Computed values

amorphous In-Ga-Zn oxide (In:Ga:Zn = 1:2:1), O atom (bonded to 2 Ga and 1 Zn; 2.72 Å from the defect) at an O vacancy holding one H (charge +1; as H on metal; the missing O was bonded to 1 In, 1 Ga and 1 Zn; nearest metals Ga at 1.8 Å, In at 2.1 Å, Zn at 2.5 Å, Ga at 2.8 Å and Zn at 3.4 Å) | r2SCAN meta-GGA (remark: such values missed their lab check; a learned potential made the glass; the sign means little, as η is near 1) | ¹⁷O quadrupole coupling constant (C_Q): -2.79 MHz | asymmetry parameter η of the electric field gradient tensor: 0.93